Computed values

Formula	System	Functional	Remark	Result
otherwise H-covered Si(001)-2×1 with rebonded SB steps	reaction SiCl2(g) → SiCl2* (addition to dangling bonds; the Si atom bridges the two sites) at two neighbouring rebonded atoms at a step's foot (bare Si and bare Si), 4.73 nm² cell	r²SCAN+rVV10	this method missed its lab check on barriers; no saddle was found; the barrier from the intact adsorbed state is unknown	activation energy relative to the initial point of the path 0.00 eV
Si(001)-(2×1):Cl with a single Ge atom directly beneath the reaction site	reaction GeH4(g) + Cl* → H* + GeH3Cl(g) (exchange with a surface group; the two bonds swap partners) at a surface Si atom, 2.36 nm² cell	ωB97M-V//r²SCAN+rVV10 with a CCSD(T) cluster correction	not checked against measurements	E<sub>a</sub> from the adsorbed state 1.79 eV; transition-state energy relative to the separated reactants 1.65 eV; reverse barrier from the adsorbed products 1.54 eV; overall activation energy, largest rise from any state to a later one, with desorption included 1.79 eV
amorphous SiO<sub>2</sub> surface bearing 4.1 OH groups per nm²	reaction Si(nBu)(OH)3 → C4H11O3Si* + H* (by O-H scission, opening one of the surface's Si-O bonds; Si(nBu)(OH)3 = butyltrihydroxysilane), 1.45 nm² cell	rev-vdW-DF2//r²SCAN+rVV10	r2SCAN+rVV10 missed its lab check on barriers; one patch of a glass that a learned potential made; the slab has a lower form	activation barrier relative to the adsorbed state 1.02 eV; transition-state energy relative to the separated reactants -0.28 eV
β-Si<sub>3</sub>N<sub>4</sub>(0001) at surface densities of 6.0 F nm⁻² and 6.0 NH nm⁻²	etch step (*N)2(*NH)SiF + HF(g) → (*N)2SiF2···*NH2 (HF adding across the Si-N back bond (to *NH)), 1.50 nm² cell	r²SCAN+rVV10	this method missed its lab check on barriers	E<sub>a</sub> (from the adsorbed state) 1.10 eV; transition-state energy relative to the separated reactants 0.85 eV; E<sub>a</sub> (reverse) 0.72 eV